Computed values

According to binary-encounter-Bethe (BEB) theory on Hartree-Fock orbitals with an ωB97M-V threshold, gaseous TaCl4(NiPr2) (name: tetrachloro(diisopropylamido)tantalum) (remark: not checked against measurements) has a total electron-impact ionization cross section at 10 eV of 0.111 Å², a total electron-impact ionization cross section at 12 eV of 0.467 Å², a total electron-impact ionization cross section at 15 eV of 2.93 Å², a total electron-impact ionization cross section at 20 eV of 10.3 Å², a total electron-impact ionization cross section at 30 eV of 21.1 Å² and a total electron-impact ionization cross section at 50 eV of 30.3 Å².
According to binary-encounter-Bethe (BEB) theory on Hartree-Fock orbitals with an ωB97M-V threshold, gaseous ZrFCl (name: chlorofluorozirconium) (remark: not checked against measurements; its ionization threshold is unsure) has a total electron-impact ionization cross section at 10 eV of 0.750 Å², a total electron-impact ionization cross section at 12 eV of 1.28 Å² and a total electron-impact ionization cross section at 15 eV of 2.43 Å².
At the binary-encounter-Bethe (BEB) theory on G0W0 levels//ωB97X-D3(BJ) level, gaseous InMe2(iBu) (name: isobutyldimethylindium) (remark: not checked against measurements) shows a total electron-impact ionization cross section at 10 eV of 0.354 Å², a total electron-impact ionization cross section at 12 eV of 1.10 Å², a total electron-impact ionization cross section at 15 eV of 3.63 Å², a total electron-impact ionization cross section at 20 eV of 8.95 Å², a total electron-impact ionization cross section at 30 eV of 16.4 Å² and a total electron-impact ionization cross section at 50 eV of 22.4 Å².
According to binary-encounter-Bethe (BEB) theory on G0W0 levels//ωB97X-D3(BJ), gaseous SbH2(NHtBu) (name: (tert-butylamido)dihydridoantimony) (remark: not checked against measurements) has a total electron-impact ionization cross section at 10 eV of 0.307 Å², a total electron-impact ionization cross section at 12 eV of 1.11 Å², a total electron-impact ionization cross section at 15 eV of 3.46 Å², a total electron-impact ionization cross section at 20 eV of 8.13 Å², a total electron-impact ionization cross section at 30 eV of 14.5 Å² and a total electron-impact ionization cross section at 50 eV of 19.3 Å².
At the binary-encounter-Bethe (BEB) theory on Hartree-Fock orbitals with an ωB97M-V threshold level, gaseous Mg(OH)(dmap) (name: (1-dimethylamino-2-propoxo)(hydroxo)magnesium) (remark: not checked against measurements) shows a total electron-impact ionization cross section at 10 eV of 0.163 Å², a total electron-impact ionization cross section at 12 eV of 0.605 Å², a total electron-impact ionization cross section at 15 eV of 2.11 Å², a total electron-impact ionization cross section at 20 eV of 6.13 Å², a total electron-impact ionization cross section at 30 eV of 12.7 Å² and a total electron-impact ionization cross section at 50 eV of 18.5 Å².
At the binary-encounter-Bethe (BEB) theory on G0W0 levels//ωB97X-D3(BJ) level, gaseous Ti(OMe)4(OMe2) (name: (dimethyl ether)tetramethoxotitanium) (remark: not checked against measurements) shows a total electron-impact ionization cross section at 10 eV of 0.0694 Å², a total electron-impact ionization cross section at 12 eV of 1.33 Å², a total electron-impact ionization cross section at 15 eV of 3.98 Å², a total electron-impact ionization cross section at 20 eV of 10.8 Å², a total electron-impact ionization cross section at 30 eV of 20.9 Å² and a total electron-impact ionization cross section at 50 eV of 29.8 Å².
According to binary-encounter-Bethe (BEB) theory on G0W0 levels//ωB97X-D3(BJ), gaseous PhSH (name: benzenethiol) (remark: not checked against measurements) has a total electron-impact ionization cross section at 10 eV of 0.454 Å², a total electron-impact ionization cross section at 12 eV of 1.37 Å², a total electron-impact ionization cross section at 15 eV of 3.47 Å², a total electron-impact ionization cross section at 20 eV of 7.43 Å², a total electron-impact ionization cross section at 30 eV of 13.1 Å² and a total electron-impact ionization cross section at 50 eV of 17.4 Å².
At the binary-encounter-Bethe (BEB) theory on G0W0 levels//ωB97X-D3(BJ) level, gaseous Ti(NHtBu)(OMe)3 (name: (tert-butylamido)trimethoxotitanium) (remark: not checked against measurements) shows a total electron-impact ionization cross section at 10 eV of 0.223 Å², a total electron-impact ionization cross section at 12 eV of 1.31 Å², a total electron-impact ionization cross section at 15 eV of 4.30 Å², a total electron-impact ionization cross section at 20 eV of 11.5 Å², a total electron-impact ionization cross section at 30 eV of 22.0 Å² and a total electron-impact ionization cross section at 50 eV of 30.9 Å².
At the binary-encounter-Bethe (BEB) theory on G0W0 levels//ωB97X-D3(BJ) level, gaseous Sn(OH)3 (name: trihydroxotin) (remark: not checked against measurements) shows a total electron-impact ionization cross section at 10 eV of 0.0491 Å², a total electron-impact ionization cross section at 12 eV of 0.234 Å², a total electron-impact ionization cross section at 15 eV of 1.28 Å², a total electron-impact ionization cross section at 20 eV of 3.32 Å², a total electron-impact ionization cross section at 30 eV of 6.30 Å² and a total electron-impact ionization cross section at 50 eV of 9.00 Å².
At the binary-encounter-Bethe (BEB) theory on G0W0 levels//ωB97X-D3(BJ) level, gaseous SiH(NEt2) (name: (diethylamido)hydridosilicon) (remark: not checked against measurements) shows a total electron-impact ionization cross section at 10 eV of 0.507 Å², a total electron-impact ionization cross section at 12 eV of 1.35 Å², a total electron-impact ionization cross section at 15 eV of 3.27 Å², a total electron-impact ionization cross section at 20 eV of 7.43 Å², a total electron-impact ionization cross section at 30 eV of 13.2 Å² and a total electron-impact ionization cross section at 50 eV of 17.6 Å².
According to binary-encounter-Bethe (BEB) theory on Hartree-Fock orbitals with an ωB97M-V threshold, gaseous RuBr(CO)2 (name: bromodicarbonylruthenium) (remark: not checked against measurements) has a total electron-impact ionization cross section at 10 eV of 0.0579 Å² and a total electron-impact ionization cross section at 12 eV of 0.735 Å².
At the binary-encounter-Bethe (BEB) theory on G0W0 levels//ωB97X-D3(BJ) level, gaseous SiH3(NHMe) (name: (methylamino)silane) (remark: not checked against measurements) shows a total electron-impact ionization cross section at 10 eV of 0.0778 Å², a total electron-impact ionization cross section at 12 eV of 0.353 Å², a total electron-impact ionization cross section at 15 eV of 1.39 Å², a total electron-impact ionization cross section at 20 eV of 3.77 Å², a total electron-impact ionization cross section at 30 eV of 7.14 Å² and a total electron-impact ionization cross section at 50 eV of 9.66 Å².
According to binary-encounter-Bethe (BEB) theory on G0W0 levels//ωB97X-D3(BJ), gaseous AsH(OMe) (name: hydrido(methoxo)arsenic) (remark: not checked against measurements) has a total electron-impact ionization cross section at 10 eV of 0.217 Å², a total electron-impact ionization cross section at 12 eV of 0.623 Å², a total electron-impact ionization cross section at 15 eV of 1.73 Å², a total electron-impact ionization cross section at 20 eV of 3.71 Å², a total electron-impact ionization cross section at 30 eV of 6.57 Å² and a total electron-impact ionization cross section at 50 eV of 8.77 Å².
According to binary-encounter-Bethe (BEB) theory on Hartree-Fock orbitals with an ωB97M-V threshold, gaseous RuH(CO)2 (name: dicarbonylhydridoruthenium) (remark: not checked against measurements) has a total electron-impact ionization cross section at 10 eV of 0.411 Å² and a total electron-impact ionization cross section at 12 eV of 1.12 Å².
According to binary-encounter-Bethe (BEB) theory on G0W0 levels//ωB97X-D3(BJ), gaseous SiCl3(NEtMe) (name: trichloro(ethylmethylamino)silane) (remark: not checked against measurements) has a total electron-impact ionization cross section at 10 eV of 0.0779 Å², a total electron-impact ionization cross section at 12 eV of 0.386 Å², a total electron-impact ionization cross section at 15 eV of 2.74 Å², a total electron-impact ionization cross section at 20 eV of 8.29 Å², a total electron-impact ionization cross section at 30 eV of 16.2 Å² and a total electron-impact ionization cross section at 50 eV of 22.5 Å².
According to binary-encounter-Bethe (BEB) theory on G0W0 levels//ωB97X-D3(BJ), gaseous ZrCl3(hmds) (name: (bis(trimethylsilyl)amido)trichlorozirconium) (remark: not checked against measurements) has a total electron-impact ionization cross section at 10 eV of 0.0239 Å², a total electron-impact ionization cross section at 12 eV of 0.793 Å², a total electron-impact ionization cross section at 15 eV of 5.63 Å², a total electron-impact ionization cross section at 20 eV of 16.0 Å², a total electron-impact ionization cross section at 30 eV of 29.9 Å² and a total electron-impact ionization cross section at 50 eV of 40.4 Å².
At the binary-encounter-Bethe (BEB) theory on G0W0 levels//ωB97X-D3(BJ) level, gaseous WHF3 (name: trifluorohydridotungsten) (remark: not checked against measurements) shows a total electron-impact ionization cross section at 10 eV of 0.111 Å², a total electron-impact ionization cross section at 12 eV of 0.335 Å², a total electron-impact ionization cross section at 15 eV of 0.807 Å², a total electron-impact ionization cross section at 20 eV of 2.40 Å², a total electron-impact ionization cross section at 30 eV of 5.08 Å² and a total electron-impact ionization cross section at 50 eV of 7.56 Å².
At the binary-encounter-Bethe (BEB) theory on G0W0 levels//ωB97X-D3(BJ) level, gaseous SiH2(CF3) (name: dihydrido(trifluoromethyl)silicon) (remark: not checked against measurements) shows a total electron-impact ionization cross section at 10 eV of 0.0256 Å², a total electron-impact ionization cross section at 12 eV of 0.222 Å², a total electron-impact ionization cross section at 15 eV of 0.715 Å², a total electron-impact ionization cross section at 20 eV of 2.18 Å², a total electron-impact ionization cross section at 30 eV of 5.01 Å² and a total electron-impact ionization cross section at 50 eV of 7.66 Å².
According to binary-encounter-Bethe (BEB) theory on G0W0 levels//ωB97X-D3(BJ), gaseous WOCl2 (name: dichlorooxotungsten) (remark: not checked against measurements; a ground state's spin is unsure) has a total electron-impact ionization cross section at 10 eV of 0.0806 Å², a total electron-impact ionization cross section at 12 eV of 0.350 Å², a total electron-impact ionization cross section at 15 eV of 1.77 Å², a total electron-impact ionization cross section at 20 eV of 4.94 Å², a total electron-impact ionization cross section at 30 eV of 9.00 Å² and a total electron-impact ionization cross section at 50 eV of 12.2 Å².
At the binary-encounter-Bethe (BEB) theory on G0W0 levels//ωB97X-D3(BJ) level, gaseous CuCp(OH) (name: (cyclopentadienyl)(hydroxo)copper) (remark: not checked against measurements) shows a total electron-impact ionization cross section at 10 eV of 0.273 Å², a total electron-impact ionization cross section at 12 eV of 0.938 Å², a total electron-impact ionization cross section at 15 eV of 2.41 Å², a total electron-impact ionization cross section at 20 eV of 5.48 Å², a total electron-impact ionization cross section at 30 eV of 10.3 Å² and a total electron-impact ionization cross section at 50 eV of 14.9 Å².
According to binary-encounter-Bethe (BEB) theory on G0W0 levels//ωB97X-D3(BJ), gaseous As(SiH3) (name: (silyl)arsenic) (remark: not checked against measurements) has a total electron-impact ionization cross section at 10 eV of 0.166 Å², a total electron-impact ionization cross section at 12 eV of 0.985 Å², a total electron-impact ionization cross section at 15 eV of 2.57 Å², a total electron-impact ionization cross section at 20 eV of 4.94 Å², a total electron-impact ionization cross section at 30 eV of 7.81 Å² and a total electron-impact ionization cross section at 50 eV of 9.23 Å².
At the binary-encounter-Bethe (BEB) theory on G0W0 levels//ωB97X-D3(BJ) level, gaseous AlH3(py) (name: trihydrido(pyridine)aluminium) (remark: not checked against measurements) shows a total electron-impact ionization cross section at 10 eV of 0.0499 Å², a total electron-impact ionization cross section at 12 eV of 1.08 Å², a total electron-impact ionization cross section at 15 eV of 3.23 Å², a total electron-impact ionization cross section at 20 eV of 7.06 Å², a total electron-impact ionization cross section at 30 eV of 12.4 Å² and a total electron-impact ionization cross section at 50 eV of 16.5 Å².
According to binary-encounter-Bethe (BEB) theory on G0W0 levels//ωB97X-D3(BJ), gaseous RuBr2(CO)4 (name: dibromotetracarbonylruthenium) (remark: not checked against measurements) has a total electron-impact ionization cross section at 10 eV of 0.386 Å², a total electron-impact ionization cross section at 12 eV of 2.09 Å², a total electron-impact ionization cross section at 15 eV of 5.25 Å², a total electron-impact ionization cross section at 20 eV of 10.1 Å², a total electron-impact ionization cross section at 30 eV of 17.9 Å² and a total electron-impact ionization cross section at 50 eV of 24.2 Å².
At the binary-encounter-Bethe (BEB) theory on G0W0 levels//ωB97X-D3(BJ) level, gaseous Zr(NMe2)2(OH)2 (name: bis(dimethylamido)dihydroxozirconium) (remark: not checked against measurements) shows a total electron-impact ionization cross section at 10 eV of 0.661 Å², a total electron-impact ionization cross section at 12 eV of 1.71 Å², a total electron-impact ionization cross section at 15 eV of 4.41 Å², a total electron-impact ionization cross section at 20 eV of 10.2 Å², a total electron-impact ionization cross section at 30 eV of 18.4 Å² and a total electron-impact ionization cross section at 50 eV of 25.2 Å².